DFT results

1. rearranged form of amorphous Si3N4 with NH2 and NH, then modified (added HF: 0.9 per nm²), recoil ejection of SiF from the surface, kick along the outward normal to the group SiF as a whole, which has 3 Si-N bonds to the surface and whose Si lies 2.60 Å below the highest atom, 1.16 nm² cell at 0 K: r²SCAN molecular dynamics (remark: not checked against measurements; a learned potential made the glass) outward kinetic energy left to the fragment of 1 Si, 1 F, 2 N and 2 H once it has escaped (estimated after a recoil of 17.08 eV) 0.40 eV, outward kinetic energy left to the fragment of 1 Si, 1 F, 2 N and 2 H once it has escaped (estimated after a recoil of 18.02 eV) 1.43 eV